DFT results

Ge4Si3 [Cm], neutral Ge vacancy (site 6 of 8), 42-atom cell, Ge-rich
functional: DFT-PBEsol
formation energy: 2.20 eV